| Compound | Case | Method | Remark | Result |
|---|---|---|---|---|
| the reaction SiH* → H* + Si* on Mo(110) | - | rev-vdW-DF2 | this method missed its lab check | activation energy (E<sub>a</sub>) relative to the adsorbed reactant state 0.33 eV |
| reaction cyclo[CH2CH2CH2CHCHCH]* → chd* + H* on Ru/Si-terminated CsCl-type RuSi(110) | chd: 1,3-cyclohexadiene | rev-vdW-DF2 | this method missed its lab check | activation energy (E<sub>a</sub>) relative to the adsorbed reactant state 0.73 eV |
| dissociation step *CH<sub>2</sub>CO → *CH<sub>2</sub> + *CO on the (10-11) facet of Ru | - | rev-vdW-DF2 | this method missed its lab check; the saddle is mainly another motion than the bond's breaking | activation energy (E<sub>a</sub>) relative to the adsorbed reactant state 0.89 eV; E<sub>TS</sub> − E(gas-phase reactant) -1.69 eV |
| reaction SiC* → C* + Si* on Al-terminated θ-CuAl2(001) | - | RPBE//rev-vdW-DF2 | the saddle has no imaginary mode on a rigid slab | activation energy (E<sub>a</sub>) relative to the adsorbed reactant state 0.66 eV |
| the reaction SiCl3N(CH3)2* → N(CH3)2* + SiCl3* on Si-terminated tetragonal MoSi2(112) | - | rev-vdW-DF2 | this method missed its lab check; a lower path, on which other bonds change too, may exist; only an estimate, as no saddle converged | activation energy (E<sub>a</sub>) relative to the adsorbed reactant state 1.03 eV; E<sub>TS</sub> − E(gas-phase reactant) 0.07 eV |
| SiHI<sub>3</sub>(a) → SiI<sub>3</sub>(a) + H(a) on the Si-terminated (10-12) face of TaSi<sub>2</sub> | - | RPBE//rev-vdW-DF2 | the reactant is unbound in this method, so this means little | activation energy (E<sub>a</sub>) relative to the adsorbed reactant state 0.33 eV |
| decomposition CH<sub>3</sub>CH(O)CH<sub>2</sub>NC* → CH<sub>2</sub>CH(O)CH<sub>2</sub>NC* + H* over Ni-terminated δ-Ni<sub>2</sub>Si(100), indexed with b < a < c | - | rev-vdW-DF2 | this method missed its lab check | activation energy (E<sub>a</sub>) relative to the adsorbed reactant state 1.00 eV |
| surface reaction SiH<sub>2</sub>I<sub>2</sub>_ads → SiH<sub>2</sub>I_ads + I_ads on CoSi(100), Co/Si termination | - | r2SCAN+rVV10//rev-vdW-DF2 | the same calculation in rev-vdW-DF2 missed its lab check; an adsorbate has partly split; it probably has a faster way to split; the slab's lower magnetic state isn't used | activation energy (E<sub>a</sub>) relative to the adsorbed reactant state 0.14 eV |